First-principles data

compound; space group; method; remark; formation energy per atom [eV atom⁻¹]
Ti2Sn3O10; Cmm2; PBEsol; doubtful: it includes the strain energy of another functional's geometry; -2.3
ScTaO4 (scandium tantalate); P-4m2; LAK; -; -3.4
In2S2Te; I41md; r²SCAN; -; -0.6
ordered WS1.5Se0.5; P3m1; r2SCAN+rVV10; -; -0.9